Simulation summary

ordered NiS0.5Se0.5 [P-6m2, #187] by MACE-MPA-0 (machine-learned potential) => Voigt–Reuss–Hill shear modulus 11.81 GPa, Hill-averaged Young's modulus 34.30 GPa, elastic stiffness coefficient c11 142.7 GPa, elastic stiffness coefficient c12 105.6 GPa, elastic stiffness coefficient c13 97.26 GPa, elastic stiffness coefficient c33 193.7 GPa